First-principles data

r2SCAN predicts that a Ga atom (bonded to 4 O; 3.42 Å from the defect) at an O vacancy holding one H (charge +1; as H on metal; the missing O was bonded to 1 In and 2 Ga; nearest metals Ga at 1.8 Å, In at 2.2 Å, Ga at 2.9 Å, Ga at 3.4 Å and Ga at 3.6 Å) in amorphous In-Ga-Zn-O (In:Ga:Zn = 2:3:1) (remark: such values missed their lab check; a learned potential made the glass; includes a lasting rearrangement of the glass) has a ⁷¹Ga quadrupolar coupling constant C_Q of 12.0 MHz and an EFG tensor asymmetry of 0.74.
r²SCAN+rVV10 gives SiCl4 adsorbed on bare Re(0001) (coverage 0.95 per nm², intact) (remark: at best metastable, as a reacted form is lower in r2SCAN+rVV10) a q_ads (Bader, net) of -0.05 e and a Φ(with adsorbate) − Φ(without adsorbate) of -0.95 eV.
transition-state theory on r²SCAN+rVV10 gives the reaction Si-O + HCl → Si-Cl + H-O of one molecule with one Si-O bond in organosilicate glass (SiCOH) with one methyl group to three Si (modelled as Si30C10O55H30) (at one 1.62 Å bond picked as typical, with the attacked Si bonded to 4 O, and the leaving O to 2 Si at an angle of 137° to the bond) (remark: not checked against measurements; the glass is a bond-switching model; the highest of 2 saddles; rough, as the saddle's unstable mode wasn't resolved; a higher saddle may lie on the way; no tunnelling or back reaction) a pre-exponential factor including the ZPE term at 900 °C (log10 of the value in s⁻¹) of 11.9.
optB88-vdW//rev-vdW-DF2 predicts that AlF2(a) → AlF(a) + F(a) on the W(110) facet (remark: the same calculation in rev-vdW-DF2 missed its lab check) has a barrier height from the adsorbed reactant to the transition state of 0.53 eV.
RPBE//r²SCAN+rVV10 predicts that the reaction H* + H* → H2(g) (recombinative desorption) at the two atoms of one dimer (Ge-H and Ge-H) on clean Ge(001)-(2×1) apart from the reaction site (slab model with a 2.56 nm² lateral cell) (remark: not checked against measurements; other bonds change too; the surface rearranged as it relaxed) has a reaction energy to the separated products of 0.68 eV, a ΔE(ads. products), pre-desorption reaction energy of 0.71 eV and an E_des of the gaseous product of -0.03 eV.
LAK ΔSCF on r²SCAN geometries predicts that an In atom (neighbours O at 2.02, 2.07, 2.12, 2.22 and 2.25 Å; nearest metal Ga at 3.07 Å; 2.33 Å from the defect) at an O vacancy (charge +2; the missing O was bonded to 3 In and 1 Zn; nearest metals In at 2.2 Å, In at 2.3 Å, In at 2.6 Å, Zn at 2.7 Å and Ga at 3.1 Å) in a-InGaZnO4 (cooling rate 3 K/ps) (remark: not checked against measurements; a learned potential made the glass; without the cell's charged background, about 0.2 eV higher per unit of positive charge) has an In 3d binding energy relative to the average for indium in the defect-free film of 0.25 eV.
r2SCAN gives the phosphorus-containing Σ = 3 (112)[1-10] symmetrical tilt boundary in face-centred cubic Cu (substitutional at Cu site, 1.6 solute atoms/nm²) a minimum P-Cu distance of 2.37 angstrom, a Bader partial charge on the P solute of -0.59 e and an expansion normal to the boundary relative to the clean boundary of 0.06 angstrom.
HSE06 on r²SCAN geometries predicts that an O atom (bonded to 1 In and 2 Ga; 3.08 Å from the defect) at interstitial H (charge -1; as H on metal; nearest metals In at 1.8 Å, Ga at 2.7 Å, Ga at 2.7 Å, Zn at 2.8 Å and Zn at 2.9 Å) in amorphous In-Ga-Zn oxide (In:Ga:Zn = 1:3:2) (remark: such values missed their lab check; a learned potential made the glass; usually not the lowest form at this charge) has a ¹⁷O NMR quadrupolar coupling parameter C_Q of 5.17 MHz.
r²SCAN+rVV10 gives polar orthorhombic (Pca21) ZrO2 with Ga on 6.25% of the cation sites and compensating vacancies on 1.56% of the O sites ((001) film at -1% biaxial strain, one quasi-random Zr30Ga2O63 cell) an average Bader charge of Ga of 2.01 e, an average Bader charge of Zr of 2.69 e and an average Bader charge of O of -1.34 e.
DD-r²SCAN gives a Cr substitutional on Si (Cr_Si) in zinc-blende Si0.5Ge0.5 (ordered alloy, total magnetic moment 2 μB for q = 0 and 3 μB for q = -1) (remark: may be a broken-symmetry spin state; from an extrapolated curve; such barriers missed their lab check, and real ones can be far lower) a classical electron trapping barrier from configuration-coordinate potential energy curves, defect charge 0 before capture of 0.23 eV and a classical thermal barrier for hole capture from the 1D configuration-coordinate model, starting charge state -1 of 0.76 eV.
DD-r²SCAN predicts that a pair made of a vacancy on the Al sublattice and a F substitutional on O (V_Al–F_O) in α-Al2O3 (R-3c, #167) (lowest-energy configuration for each charge state) (remark: the supercell may bias an open shell's anisotropy; not checked against measurements) has a lowest principal value of the defect elastic dipole, q = -1, Fermi energy at the valence-band maximum (expansion positive) of 2.6 eV, an intermediate principal component of the defect elastic dipole in charge state -1, Fermi energy at the valence-band maximum, positive for a defect that expands the host of 7.7 eV and a largest principal value of the elastic dipole tensor in charge state -1 with the Fermi level at the VBM (positive for lattice expansion) of 8.7 eV.
r²SCAN-D4//ωB97X-D3(BJ) gives the gas-phase dissociative electron attachment e⁻ + SiMe3(OAc) → SiMe2(OAc) + CH3⁻ (remark: not checked against measurements) a 0 K thermochemical threshold energy of 3.75 eV.
r²SCAN+rVV10 gives a free-standing (011) film of 8 cation layers cut from polar orthorhombic (Pca21) ZrO2 (polar axis c, at -1.5% biaxial strain, bare, faces named by its polarization as cut) (remark: not checked against measurements; the film left that phase as it relaxed, and what it became depends on the search) an eff. coordination no., cation layer 1 from the positive-polarization side of 5.7, an eff. coordination no., cation layer 2 from the positive-polarization side of 6.6, an eff. coordination no., cation layer 3 from the positive-polarization side of 6.4, an eff. coordination no., cation layer 4 from the positive-polarization side of 6.5, an eff. coordination no., cation layer 5 from the positive-polarization side of 6.5 and an eff. coordination no., cation layer 6 from the positive-polarization side of 6.4.
r²SCAN on r²SCAN+rVV10 geometries predicts that a surface O atom (bonded to 3 Ti, and to Mo of the adsorbate; level with the adsorbate-free surface's top heavy atom) beside the adsorbed product of the step O-H* + MoO2Cl2 → O-MoO2Cl* + HCl on TiN(111), with a full layer of O in the places of the next N, and H on one O in three (coverage 1.08 per nm²) (remark: an idealized termination; the product may have lower forms) has a ground-state q_Bader(O) of -1.27 e and a final-state partial charge on O from Bader analysis, including the charge of the core hole of -0.82 e.
r²SCAN+rVV10 gives adsorbed OH on clean Cu2O(111) (molecularly adsorbed at 0.81 per nm²) (remark: the gap nearly closes, so it's sensitive to the cell and method; distant slab atoms move, so it may depend on the cell's size; the surface is metastable, as it has a lower form) a min. d(O–Cu), adsorbate O to surface Cu of 1.83 angstrom and a largest-magnitude change in O-H bond length on adsorption (signed) of -0.008 angstrom.
rev-vdW-DF2//r²SCAN+rVV10 predicts that the reaction Si(OH)(OtBu)3 → Si(OH)(OtBu)2* + OtBu* (Si(OH)(OtBu)3 = tris(tert-butoxy)(hydroxy)silane) on pristine Ru(0001) (1.01 nm² of surface per supercell) (remark: r2SCAN+rVV10 missed its lab check on barriers; crowded by its periodic images) has a barrier height measured from the adsorbed state of 0.48 eV and a saddle-point energy relative to the isolated reactants of -0.91 eV.